With revPBE, we obtain for Pt5Pd2NiSi8 (Pm) a density of states within about 0.4 eV of the Fermi level of 0.282 states/eV per atom.
With DFT-r2SCAN, we obtain for TiGeSi (F222) a density of states within about 0.4 eV of the Fermi level of 0.332 states/eV per atom.
With DFT-r2SCAN, we obtain for Zr-site Y in C15b ZrNi5 (1 in 4) (remark: doubtful) a density of states within about 0.4 eV of the Fermi level of 0.915 states/eV per atom, a spin polarisation near the Fermi level of -51.60 % and a net spin moment of the cell of 6.868 μB.
Calculations on Li3In (Fm-3m) with DFT-PBEsol yield a density of states within about 0.4 eV of the Fermi level of 0.401 states/eV per atom.
Calculations on Bi-site Sb in Laves phase CsBi2 (Fd-3m) (1 in 16) with DFT-r2SCAN (remark: doubtful) yield a density of states within about 0.4 eV of the Fermi level of 0.329 states/eV per atom.
With PBE+SOC, we obtain for W7Ta (P-4m2) a density of states within about 0.4 eV of the Fermi level of 0.446 states/eV per atom.
With rev-vdW-DF2, we obtain for N-site C (site 3 of 3) in ordered Hf0.6Zr0.4N (Immm) (10% C) (remark: doubtful: the k-mesh, or the interpolation on it, may be too coarse) a density of states within about 0.4 eV of the Fermi level of 0.279 states/eV per atom.
Calculations on neutral Hf on the Ti site in ordered Hf0.75Ti0.25N (Pm-3m) (32-atom cell) with DFT-r2SCAN yield a density of states within about 0.4 eV of the Fermi level of 0.318 states/eV per atom.
Calculations on Se-site Br in TiSSe (P-6m2) (1 in 8) with DFT (LDA) (remark: doubtful) yield a density of states within about 0.4 eV of the Fermi level of 0.473 states/eV per atom.
Calculations on Cr-site Mn (site 1 of 2) in CrMoN2 (P3m1) (25% Mn) with DFT (LDA) yield a density of states within about 0.4 eV of the Fermi level of 0.573 states/eV per atom, a spin polarisation near the Fermi level of 7.97 %, a net spin moment of the cell of 1.648 μB and a largest spin moment on one atom of 1.499 μB.
With DFT-PBEsol, we obtain for ordered Si0.5Sn0.5 (P3m1) a density of states within about 0.4 eV of the Fermi level of 0.159 states/eV per atom.
With DFT (LDA), we obtain for HfVZn6 (P4/mmm) a density of states within about 0.4 eV of the Fermi level of 0.557 states/eV per atom.
With LAK, we obtain for Hf-site Y (next to 4 C and 2 N) in Hf4C3N (Pm-3m) (25% Y) a density of states within about 0.4 eV of the Fermi level of 0.113 states/eV per atom.
With rVV10, we obtain for a neutral Ta vacancy (site 1 of 2) in 6R-TaS2 (R3m) (24-atom cell) a density of states within about 0.4 eV of the Fermi level of 0.560 states/eV per atom.
With DFT-r2SCAN, we obtain for neutral O at an interstitial site in Pt (platinum) (27-atom cell) a density of states within about 0.4 eV of the Fermi level of 1.315 states/eV per atom.
With DFT (LDA), we obtain for Pt2CuAl (P4/mmm) a density of states within about 0.4 eV of the Fermi level of 0.206 states/eV per atom.
With r²SCAN+rVV10, we obtain for N-site C (next to 6 Hf) in ordered Hf0.4Ti0.6N (R-3m) (20% C) a density of states within about 0.4 eV of the Fermi level of 0.361 states/eV per atom.
Calculations on Sb-site Sn (next to 1 Al and 3 In) in In2AlAsSb2 (P3m1) (1 in 8) with vdW-DF2 yield a density of states within about 0.4 eV of the Fermi level of 0.135 states/eV per atom.
With DFT-PBEsol, we obtain for CaZn5B2N6 (I4/mmm) (remark: doubtful) a density of states within about 0.4 eV of the Fermi level of 0.096 states/eV per atom.
With DFT-PBEsol, we obtain for neutral Mg on the La site in MgLaGa (P31m) (27-atom cell) a density of states within about 0.4 eV of the Fermi level of 0.510 states/eV per atom.
Calculations on In3PSb2 (P3m1) with DFT-PBE yield a density of states within about 0.4 eV of the Fermi level of 0.076 states/eV per atom.
Calculations on Hf2Zr2TiWN6 (C2) with DFT-PBE yield a density of states within about 0.4 eV of the Fermi level of 0.377 states/eV per atom and an energy of mixing from HfZrTiN3 and HfZrWN3 in the Imm2 structure of -10.14 meV/atom.
Calculations on neutral Mo on the Ti site in TiMoS4 (P-6m2) (24-atom cell) with rev-vdW-DF2 yield a density of states within about 0.4 eV of the Fermi level of 0.338 states/eV per atom.
Calculations on MnCoSi (Pnma) with DFT (LDA) yield a density of states within about 0.4 eV of the Fermi level of 0.930 states/eV per atom, a spin polarisation near the Fermi level of -1.68 % and a largest spin moment on one atom of 2.112 μB. In the lab, MnCoSi (Pnma) shows an ordered moment of 2.6 μB (TiNiSi type, for Mn).